Calculated properties

Compound  Theory  Remark  Solute segregation energy from the preferred site in bulk ruthenium (negative for binding) [eV]
diffusion of H along the (11-22)[1-100] symmetric tilt GB in hcp Ru  DFT-r2SCAN  this method missed its lab check  -0.10